First-principles data

Compound  Functional  Remark  O adsorbate energy [eV]
Os(0001) (T = 25 °C, p = 100 Pa)  Ours   (PBE)  counted from water less hydrogen  -0.06